cubic Mg2Pd [Fd-3m] (r2SCAN-relaxed structure) was studied in hybrid DFT (HSE06), where its G/A (ballistic) across (001) equals 0.443 ×10¹⁵ S/m², its G/A (ballistic) across (110) equals 0.448 ×10¹⁵ S/m² and its G/A (ballistic) across (111) equals 0.443 ×10¹⁵ S/m².